Simulation summary

hybrid DFT (HSE06) predicts that a complex of a Ga vacancy and 2 added H near the a-SiO<sub>2</sub>/a-InGaZnO<sub>4</sub> interface (d<sub>int</sub> = 2.6 Å (in a-InGaZnO<sub>4</sub>, from interface #1)) (remark: one site in one model; the glass itself may hold the carrier; includes a wider rearrangement of the stack; an unsure charge correction; this method missed its lab check) has a thermodynamic charge-state transition energy (+4/+1) measured from the valence band top of amorphous InGaZnO<sub>4</sub> of 0.74 eV.
hybrid DFT (HSE06) gives W_Ga with added H near the a-Al<sub>2</sub>O<sub>3</sub>/a-InGaZnO<sub>4</sub> interface (d<sub>int</sub> = 0.5 Å (in a-InGaZnO<sub>4</sub>, from interface #1)) (remark: one site in one model; a metastable level; the glass itself may hold the carrier; the passivant doesn't stay bonded at the defect; includes a wider rearrangement of the stack; this method missed its lab check) a thermodynamic charge-state transition energy (+3/+2) measured from the valence band top of amorphous InGaZnO<sub>4</sub> of 2.34 eV.